First-principles data

Experiment gives MoMnO4 (C2/m) a refractive index of 2.11 (mean index, strongly birefringent). We ran r²SCAN+U with independent particles and r²SCAN+U's gap, at long wavelengths on α-MoMnO$_4$ (gap: own, wavelength: 589, thickness: 100) and found that its static refractive index in the independent-particle approximation is 2.15 and its zero-frequency birefringence at the independent-particle level is 0.037. When pseudobrookite Ti$_2$CoO$_5$ (gap: HSE06, wavelength: 589, thickness: 500) is calculated with r²SCAN+U with independent particles and HSE06's gap, at long wavelengths, the static refractive index in the independent-particle approximation is 2.21 and the zero-frequency birefringence at the independent-particle level is 0.116. We ran r²SCAN with independent particles and HSE06's gap, at long wavelengths on Ti$_2$BaO$_5$ (#62) (gap: HSE06, wavelength: 589, thickness: 500) and found that its static refractive index in the independent-particle approximation is 2.042 and its zero-frequency birefringence at the independent-particle level is 0.104. When ordered BaHf$_{0.5}$Ti$_{0.5}$O$_3$ (#123) (gap: HSE06, wavelength: 193, thickness: 500) is calculated with r²SCAN with independent particles and HSE06's gap, at long wavelengths, the static refractive index in the independent-particle approximation is 2.14 and the zero-frequency birefringence at the independent-particle level is 0.007. We ran r²SCAN with independent particles and HSE06's gap, at long wavelengths on K2CuSb (Cmcm) (gap: HSE06, wavelength: 589, thickness: 500) and found that its static refractive index in the independent-particle approximation is 2.52 and its zero-frequency birefringence at the independent-particle level is 0.365. When Ga$_2$Ca$_5$As$_6$ (#55) (gap: HSE06, wavelength: 1100, thickness: 500) is calculated with r²SCAN with independent particles and HSE06's gap, at long wavelengths, the static refractive index in the independent-particle approximation is 3.20 and the zero-frequency birefringence at the independent-particle level is 0.286. We ran r²SCAN with independent particles and HSE06's gap, at long wavelengths on Y$_2$Te$_4$O$_{11}$ (#15) (gap: HSE06, wavelength: 589, thickness: 500) and found that its static refractive index in the independent-particle approximation is 2.05 and its zero-frequency birefringence at the independent-particle level is 0.231. We ran r²SCAN with independent particles and HSE06's gap, at long wavelengths on NbCuK$_2$Se$_4$ (#70) (gap: HSE06, wavelength: 589, thickness: 500) and found that its static refractive index in the independent-particle approximation is 2.33 and its zero-frequency birefringence at the independent-particle level is 0.211. When BiCuP2Se6 (R-3) (gap: HSE06, wavelength: 589, thickness: 500) is calculated with r²SCAN+rVV10 with independent particles and HSE06's gap, at long wavelengths, the static refractive index in the independent-particle approximation is 3.043 and the zero-frequency birefringence at the independent-particle level is 0.479. Experiment gives CdSe (P63mc) a refractive index of 2.5 (single crystal, at 10000 nm). Experiment gives CdSe (wurtzite, P63mc) a size of the birefringence of 0.019 (single crystal). When zinc-blende CdSe (gap: G0W0, wavelength: 589, thickness: 50) is calculated with r²SCAN with independent particles and G0W0's gap, at long wavelengths, the static refractive index in the independent-particle approximation is 2.44 and the zero-frequency birefringence at the independent-particle level is 0.000. When CaSnI4 (C2/m) (gap: HSE06, wavelength: 248, thickness: 500) is calculated with r²SCAN with independent particles and HSE06's gap, at long wavelengths, the static refractive index in the independent-particle approximation is 2.14 and the zero-frequency birefringence at the independent-particle level is 0.109. We ran r²SCAN with independent particles and r²SCANh's gap, at long wavelengths on BaSr3Ti4O12 (P4/mmm) (gap: own, wavelength: 589, thickness: 500) and found that its static refractive index in the independent-particle approximation is 2.27 and its zero-frequency birefringence at the independent-particle level is 0.001. When CdCu$_2$SiTe$_2$S$_2$ (#5) (gap: HSE06, wavelength: 589, thickness: 500) is calculated with r²SCAN with independent particles and HSE06's gap, at long wavelengths, the static refractive index in the independent-particle approximation is 2.80 and the zero-frequency birefringence at the independent-particle level is 0.110. Measurements on Fe2NiO4 (trevorite, Fd-3m) find a refractive index of 2.3 (at 589 nm). When inverse spinel Fe$_2$NiO$_4$ (#74) (gap: HSE06, wavelength: 589, thickness: 500) is calculated with r²SCAN+U with independent particles and HSE06's gap, at long wavelengths, the static refractive index in the independent-particle approximation is 2.26 and the zero-frequency birefringence at the independent-particle level is 0.070. As measured, Hg2SiO4 (phase not stated) has a refractive index of 1.95 (at 589 nm, greatest principal value). We ran r²SCAN with independent particles and HSE06's gap, at long wavelengths on Hg2SiO4 (Pnma) (gap: HSE06, wavelength: 589, thickness: 500) and found that its static refractive index in the independent-particle approximation is 1.929 and its zero-frequency birefringence at the independent-particle level is 0.111. We ran r²SCAN with independent particles and HSE06's gap, at long wavelengths on GaZnBaF$_7$ (#14) (gap: HSE06, wavelength: 589, thickness: 500) and found that its static refractive index in the independent-particle approximation is 1.505 and its zero-frequency birefringence at the independent-particle level is 0.012. When Cu$_5$O$_{10}$As$_2$ (#2) (gap: own, wavelength: 589, thickness: 30) is calculated with r²SCAN+U with independent particles and r²SCAN+U's gap, at long wavelengths, the static refractive index in the independent-particle approximation is 2.11 and the zero-frequency birefringence at the independent-particle level is 0.150. We ran r²SCAN with independent particles and HSE06's gap, at long wavelengths on Sr$_3$Si$_2$As$_4$ (#15) (gap: HSE06, wavelength: 589, thickness: 500) and found that its static refractive index in the independent-particle approximation is 2.91 and its zero-frequency birefringence at the independent-particle level is 0.217. We ran r²SCAN with independent particles and HSE06's gap, at long wavelengths on PbTi2O6 (Pbcn) (gap: HSE06, wavelength: 589, thickness: 500) and found that its static refractive index in the independent-particle approximation is 2.391 and its zero-frequency birefringence at the independent-particle level is 0.109. When IrAgF$_7$ (#62) (gap: own, wavelength: 589, thickness: 500) is calculated with r²SCAN with independent particles and r²SCAN0's gap, at long wavelengths, the static refractive index in the independent-particle approximation is 1.91 and the zero-frequency birefringence at the independent-particle level is 0.401. When Ga$_2$MgGeN$_4$ (#121) (gap: HSE06, wavelength: 532, thickness: 500) is calculated with r²SCAN with independent particles and HSE06's gap, at long wavelengths, the static refractive index in the independent-particle approximation is 2.18 and the zero-frequency birefringence at the independent-particle level is 0.017. We ran r²SCAN with independent particles and HSE06's gap, at long wavelengths on SnGa$_2$MgAs$_4$ (#121) (gap: HSE06, wavelength: 589, thickness: 500) and found that its static refractive index in the independent-particle approximation is 3.203 and its zero-frequency birefringence at the independent-particle level is 0.018. When BaGa2Sb2O7 (R32) (gap: HSE06, wavelength: 589, thickness: 500) is calculated with r²SCAN with independent particles and HSE06's gap, at long wavelengths, the static refractive index in the independent-particle approximation is 1.83 and the zero-frequency birefringence at the independent-particle level is 0.079. We ran r²SCAN+rVV10 with independent particles and HSE06's gap, at long wavelengths on CuKS (#62) (gap: HSE06, wavelength: 589, thickness: 500) and found that its static refractive index in the independent-particle approximation is 1.94 and its zero-frequency birefringence at the independent-particle level is 0.329. We ran r²SCAN with independent particles and HSE06's gap, at long wavelengths on Li3BN2 (P42/mnm) (gap: HSE06, wavelength: 589, thickness: 500) and found that its static refractive index in the independent-particle approximation is 1.92 and its zero-frequency birefringence at the independent-particle level is 0.112. When Bi4Ta2O11 (P-1) (gap: HSE06, wavelength: 589, thickness: 500) is calculated with r²SCAN with independent particles and HSE06's gap, at long wavelengths, the static refractive index in the independent-particle approximation is 2.31 and the zero-frequency birefringence at the independent-particle level is 0.038. We ran r²SCAN with independent particles and HSE06's gap, at long wavelengths on chalcopyrite GaLiTe$_2$ (#122) (gap: HSE06, wavelength: 589, thickness: 500) and found that its static refractive index in the independent-particle approximation is 2.58 and its zero-frequency birefringence at the independent-particle level is 0.029. When ordered Sr$_{0.5}$Ca$_{1.5}$LaBiO$_6$ (#1) (gap: own, wavelength: 589, thickness: 500) is calculated with r²SCAN with independent particles and r²SCANh's gap, at long wavelengths, the static refractive index in the independent-particle approximation is 2.001 and the zero-frequency birefringence at the independent-particle level is 0.032. We ran r²SCAN+U with independent particles and HSE06's gap, at long wavelengths on ZrV2O7 (Pa-3) (gap: HSE06, wavelength: 248, thickness: 500) and found that its static refractive index in the independent-particle approximation is 1.95 and its zero-frequency birefringence at the independent-particle level is 0.000. Experimentally, Sc2Ge2O7 (C2/m) has a refractive index of 1.847. When Sc2Ge2O7 (Fd-3m) (gap: own, wavelength: 193, thickness: 500) is calculated with r²SCAN with independent particles and r²SCAN0's gap, at long wavelengths, the static refractive index in the independent-particle approximation is 1.916 and the zero-frequency birefringence at the independent-particle level is 0.000. When monoclinic double perovskite TaDySr$_2$O$_6$ (gap: HSE06, wavelength: 470, thickness: 500) is calculated with r²SCAN with independent particles and HSE06's gap, at long wavelengths, the static refractive index in the independent-particle approximation is 1.958 and the zero-frequency birefringence at the independent-particle level is 0.010. When antiperovskite BiCa$_3$N (gap: own, wavelength: 589, thickness: 500) is calculated with r²SCAN with independent particles and r²SCANh's gap, at long wavelengths, the static refractive index in the independent-particle approximation is 2.949 and the zero-frequency birefringence at the independent-particle level is 0.000.